r²SCAN predicts that Nb_Pt (site 1 of 2) in Pt2Se10Sn2Ti (#156) (site fraction 1/6) (remark: doubtful: it includes the strain energy of another functional's geometry) has a substitution energy of -0.72 eV. GGA-PBEsol gives Be_C in diamond (C) (site fraction 1/54) (remark: doubtful) a substitution energy of 4.94 eV. GGA-PBEsol gives P substituting for Ge (site 2 of 6) in PbSi5Ge6 (P3m1) (1 in 18) a substitution energy of -0.21 eV. AM05 gives Hf_Sn in O4SnSr2 (#138) (site fraction 1/4) (remark: doubtful: it includes the strain energy of another functional's geometry) a substitution energy of -5.49 eV. GGA-PBEsol predicts that Zr substituting for Nb in TaNbMoP3 (Amm2) (1 in 5) has a substitution energy of -0.33 eV. HSE06+D3(BJ) predicts that Lu substituting for Ti in TiS3 (P21/m) (1 in 8) has a substitution energy of 0.10 eV. HSE gives Cu_Ni in D019 InNi3 (site fraction 1/18) (remark: doubtful: it includes the strain energy of another functional's geometry) a substitution energy of 0.02 eV. GGA-PBEsol predicts that Rh_In in blue gold (AuIn2) (site fraction 1/16) (remark: doubtful) has a substitution energy of 1.31 eV. r²SCAN+SOC predicts that Cd substituting for Ag in AgInSn2 (P4/mmm) (1 in 9) (remark: doubtful: it includes the strain energy of another functional's geometry) has a substitution energy of -0.02 eV. DFT-LDA gives N_B (site 2 of 5) in B7Mg (#12) (site fraction 1/56) (remark: doubtful: it includes the strain energy of another functional's geometry) a substitution energy of -0.68 eV. HSE predicts that S_O in Cu2O2Sr (#141) (site fraction 1/20) has a substitution energy of 1.45 eV. r²SCAN+rVV10 predicts that Pb_Ag in a sheet of Ag2Cl6Hf (site fraction 1/8) (remark: doubtful: it includes the strain energy of another functional's geometry) has a substitution energy of 0.61 eV. vdW-DF-cx gives Au_Ti in AgTi2 (#139) (site fraction 1/18) (remark: doubtful: it includes the strain energy of another functional's geometry) a substitution energy of -0.12 eV. HSE gives Zr_W in alpha-CW (site fraction 1/18) a substitution energy of 1.40 eV. HSE predicts that a substitutional vanadium impurity at the In site (6-fold site) in In3Pd2 (#164) (site fraction 1/18) (remark: doubtful: it includes the strain energy of another functional's geometry) has a substitution energy of 0.63 eV. r²SCAN gives Fe_Rh in Co2IrRh (#119) (site fraction 1/9) (remark: doubtful) a substitution energy of -0.15 eV.